With DFT (r2SCAN), we obtain for Sc2Pt9Ge [P4/mmm] a states at Fermi level with spin-orbit coupling of 0.55 per eV per atom.